Compound & Space group & Theory & E$_{form}$ [eV atom⁻¹] \\
\hline
LaPtGe3 & I4mm & r2SCAN & -0.80 \\